Simulation summary

compound & space group & case & theory & result \\
\hline
rutile SnO2 & P42/mnm & Cd on Sn's site, charge 0, spin 1, about D2h symmetry, nucleus: Sn with 6 O at 2.06 to 2.07 Å, 4.21 Å from the atom with the most spin, mean of 8 alike & PBEsol on HSE06 geometries & integrated spin magnetization in the atom's Voronoi volume 0.000 electrons \\
alpha-alumina & R$\bar{3}$c & Hf$_{\mathrm{Al}}$-C$_{\mathrm{O}}$ pair, charge 0, spin 1/2, about C1 symmetry, nucleus: Hf with 5 O at 1.99 to 2.15 Å and 1 C at 2.05 Å, part of the defect, 2.05 Å from the atom with the most spin & HSE & integrated spin magnetization in the atom's Voronoi volume 0.070 electrons; site-projected net spin of s character (PAW sphere) 0.005 electrons; l = 1 component of the spin population in the atom's PAW sphere 0.011 electrons; d-orbital spin population in the atom's PAW sphere 0.054 electrons \\